Computed values

* WMoS2Se2 [P3m1]: PBE+D3(BJ) lowest q = 0 optical phonon frequency ν_opt (minus sign if imaginary) 29.91 1/cm, average ε_∞ 13.00, directionally averaged long-wavelength refractive index 3.606
* BiSb3SeTe5 [R3m]: PET-MAD-S 1.6+D3(BJ) (machine-learned potential) lowest q = 0 optical phonon frequency ν_opt (minus sign if imaginary) 17.91 1/cm